DFT results

When orthorhombic BaBi2Ta2O9 (#42) (gap: HSE06, wavelength: 242, period: 100, width: 30, height: 150) is calculated with r2SCAN with the gap of HSE06, with independent particles, the film's refractive index n at 242 nm is 2.98 and the film's extinction coefficient k at 242 nm is 0.21.